DFT results

Formula & Space group & Case & Method & Remark & Formation energy [eV] \\
\hline
CaScAu4Al2 & R-3m & neutral Ca vacancy, 32-atom cell, from the pure elements & DFT-PBEsol & - & 2.39 \\
In8N3As5 & I-4m2 & neutral As vacancy (site 1 of 2), 32-atom cell, from the pure elements & r2SCAN-L & doubtful: it includes the strain energy of another functional's geometry & 1.23 \\
Hf$_2$VS$_4$Te$_2$ & - & neutral vanadium-on-Te antisite defect in a sheet, 27-atom cell, from the pure elements & DFT-PBEsol & - & 3.74 \\
Ga2Si2O7 & C2/m & neutral H interstitial, 33-atom cell, from the pure elements & PET-MAD-S 1.6+D3(BJ) (machine-learned potential) & - & 0.34 \\
D019 Co$_3$Pt & - & C$_{\mathrm{i}}^{0}$, 24-atom cell, from the pure elements & DFT-r2SCAN & doubtful: it includes the strain energy of another functional's geometry & 1.85 \\
NbWS2Te2 & - & neutral S-on-Te antisite (next to 2 Nb and 1 W) in a sheet, 36-atom cell, from the pure elements & r2SCAN+SOC & doubtful: it includes the strain energy of another functional's geometry & -1.16 \\
Ta$_2$Ir$_2$AlSb & Fdd2 & Sb$_{\mathrm{i}}^{0}$, 24-atom cell, from the pure elements & TPSS & doubtful: it includes the strain energy of another functional's geometry & 2.83 \\
Sc8CN3S3 & R-3m & neutral S-on-C antisite, 60-atom cell, from the pure elements & DFT-HSE06 & doubtful: it includes the strain energy of another functional's geometry & -1.39 \\
Hf$_2$SnS$_4$Se$_2$ & Cm & v$_{\mathrm{Hf}}^{0}$ (site 1 of 2), 27-atom cell, from the pure elements & DFT (LDA) & doubtful: it includes the strain energy of another functional's geometry & 7.56 \\
SnGe3Te4 & R3m & neutral Te-on-Ge antisite, 32-atom cell, from the pure elements & DFT-r2SCAN & doubtful & 0.82 \\
Ga8TeSe3S4 & Pm & neutral Se vacancy (site 1 of 3), 32-atom cell, from the pure elements & rVV10 & - & 2.69 \\
InGa6P7 & R3 & neutral P-on-Ga antisite (site 1 of 2), 28-atom cell, from the pure elements & DFT-PBEsol & - & 2.66 \\
BaO$_8$Cl$_2$ & Fddd & v$_{\mathrm{Ba}}^{0}$, 44-atom cell, from the pure elements & r2SCAN+D3(BJ) & - & 12.72 \\
ScGeSb$_3$Te$_7$ & P3m1 & Ge$_{\mathrm{Te}}^{0}$ (site 2 of 7), 36-atom cell, from the pure elements & DFT-HSE06 & doubtful: it includes the strain energy of another functional's geometry & 1.62 \\
Na$_2$Li$_2$HfO$_4$ & C2/m & v$_{\mathrm{O}}^{0}$ (4-fold site), 27-atom cell, from the pure elements & DFT-r2SCAN & - & 6.86 \\
Ga2Al3N2P3 & P1 & neutral P vacancy (site 1 of 3), 30-atom cell, from the pure elements & WC & doubtful: it includes the strain energy of another functional's geometry & 2.74 \\